Calculated properties

Q: What does HSE06 give for a Si dangling bond (backed by two N and one O) with P in place of the Si near the interface of SiO2 on Si3N4 (0.7 Å into the amorphous Si3N4 from interface 2) (remark: one site in one model; the glass itself may hold the carrier; the defect moves or rebonds away from this site; this method missed its lab check)?
A: The thermodynamic transition level ε(+2/+1) relative to the valence band maximum of amorphous Si3N4 is 0.02 eV.